First-principles data

Formula, Space group, Method, Magnetic moment [Bohr magnetons per atom]
Hf4Ta4GeSi8As3SeS3, P4mm, DFT-r2SCAN, 0.00
MgAl6GeP8, Pm, DFT-r2SCAN, 0.00
KInS2 (potassium indium sulfide), R-3m, DFT-r2SCAN, 0.00
ScGa3N4, Cmcm, DFT-HSE06, 0.00
La4V3O12(PO4), P1, DFT-r2SCAN, 0.00
Sn5Se4 (tin selenide), P21/c, r2SCAN+rVV10, 0.00
Mg7Zn3O10 (magnesium zinc oxide), P-6m2, DFT-HSE06, 0.00
intermetallic TiAuAl2, P4/mmm, DFT-r2SCAN, 0.00
Zr2CN, P63/mmc, DFT-r2SCAN, 0.00
intermetallic FeCo3Pt2, P2/c, DFT-r2SCAN, 1.61
Zr4Nb2C5As, P63/mmc, DFT-r2SCAN, 0.00
VCrP (vanadium chromium phosphide), P-62m, DFT-PBEsol, 0.00